* LiVF4 in No. 13: r²SCAN+U shifted to the HSE06 gap onset of direct absorption at 1 per μm 3.66 eV, calculated onset above band gap 0.07 eV, onset of direct absorption at 10 per μm 7.14 eV, direct absorption at 589 nm 0.00 per μm, efficiency of an ideal solar cell 0.5 μm thick by direct absorption 0.6 %
* Ta2WMo in No. 225: r2SCAN meta-GGA absorption of a small sphere in water (400 to 700 nm) 14 μm²/μm³, absorption of a small sphere in water (700 to 1350 nm) 4.3 μm²/μm³
* Sc3AlO in Cmcm: r2SCAN meta-GGA elastic constant (C11) 201 GPa, elastic constant (C12) 52.6 GPa, elastic constant (C13) 59.9 GPa, elastic constant (C22) 174 GPa, elastic constant (C23) 67.5 GPa, elastic constant (C33) 196 GPa
* CsLaPo2 in No. 166: r²SCAN+rVV10 quadrupole coupling size (La) 7.45 MHz, highest NQR line (La) 1.60 MHz, field gradient Vzz (Po) 0.88 ×10²¹ V/m², field gradient's asymmetry (Po) 0.00
* Ca2Rh2In3Sn in No. 8: r2SCAN meta-GGA (remark: metallic, and in good metals electrons carry most of the heat) bulk over shear modulus 2.28, longitudinal sound speed 4.05 km/s, transverse sound speed 2.13 km/s, mean sound speed 2.38 km/s, Debye temperature 252 K, minimum lattice thermal conductivity 0.59 W/(m K)
* In2O3 in No. 148: r2SCAN meta-GGA hole mass (in the ab plane) 3.0 m_e, hole mass (along c) 3.1 m_e
* BaCa3Au2 in C2/m: r2SCAN meta-GGA field gradient Vzz (Ba) -4.94 ×10²¹ V/m², field gradient's asymmetry (Ba) 0.65, quadrupole coupling size (Ba) 28.2 MHz, highest NQR line (Ba) 15.1 MHz
* Ba2Ir2Sn in No. 15: r2SCAN meta-GGA nearest neighbours (Ir–Ir) 2.51 Å, nearest neighbours (Ir–Sn) 2.78 Å, nearest neighbours (Ba–Ir) 3.25 Å
* K2NiRh2O6 in No. 12: r²SCAN+U energy above hull 14 meV/atom, density 4.99 g/cm³
* Ti2Ni2Sn in No. 136: r2SCAN meta-GGA states at the Fermi level per eV per atom of its element (Ti 3d) 0.71, states at the Fermi level per eV per atom of its element (Ni 3d) 0.24, states at the Fermi level per eV per atom of its element (Sn 5s) 0.011, states at the Fermi level per eV per atom of its element (Sn 5p) 0.13
* Li3Dy2TmSe6 in No. 12: HSE06 hybrid DFT (remark: 4f levels left out) calculated band gap 2.39 eV
* Mg2Rh2As in No. 127: r2SCAN meta-GGA resistivity times mean free path along worst axis 15.7 ×10⁻¹⁶ Ω m²
* MgPd3Zn3 in No. 166: r2SCAN meta-GGA nearest neighbours (Pd–Zn) 2.58 Å, nearest neighbours (Mg–Pd) 2.63 Å
* double perovskite Sr2CaIrO6: r2SCAN meta-GGA bulk modulus 125 GPa
* Cu2ZrSn2S5 in C2/m: r2SCAN meta-GGA calculated band gap 0.36 eV
* Ca2Zn(BO3)2 in C2/m: r2SCAN meta-GGA mean electron effective mass 0.49 m_e